First-principles data

With PBEsol, we obtain for ordered Sr0.5Ca0.5Cd2Sb2 (No. 164) ((0001)-plane biaxial strain: -0.5%) a strain component in the direction normal to (0001) of 0.385 %.